Calculated properties

r2SCAN+rVV10 predicts that Sr$_{7}$PbS$_{8}$ (No. 225) has a bulk modulus of 55 GPa.
r²SCAN predicts that Bi$_{24}$V$_{2}$O$_{41}$ (No. 16) has a bulk modulus of 56 GPa.